Computed values

orthorhombic Ga4TeSe3 (Pmn2_1), Ge-on-Ga substitution (site 3 of 4), 1 in 16
functional: r2SCAN+rVV10
calculated HOMO-LUMO energy gap ΔEHL: 0.000 eV